DFT results

compound, space group, system, functional, result
orthorhombic Al₂Cu₂AgRh₃, Pmmm, -, AM05, density of states within about 0.2 eV of the Fermi level 0.365 states/eV per atom
monoclinic NiMn₂Fe₃, C2/m, at 9 GPa, DFT-PBEsol, density of states within about 0.2 eV of the Fermi level 1.066 states/eV per atom; spin polarisation near the Fermi level 2.28 %; largest spin moment on one atom 0.808 μB
Sc2IrCoGa4, Amm2, -2% biaxial strain in the (001) plane, DFT (r2SCAN), "density of states within about 0.2 eV of the Fermi level 0.668 states/eV per atom; energy relative to the unstrained cell 9.593 meV/atom; mean in-plane stress, positive in tension -4.634 GPa"
monoclinic YCd₂SrTe₄, P2/m, -, DFT (r2SCAN), density of states within about 0.2 eV of the Fermi level 0.503 states/eV per atom; shear modulus (Hill average) 16.00 GPa; Young's modulus (Hill average) 42.24 GPa; Poisson's ratio (Hill average) 0.320; longitudinal speed of sound in a polycrystal 3.207 km/s; transverse speed of sound in a polycrystal 1.649 km/s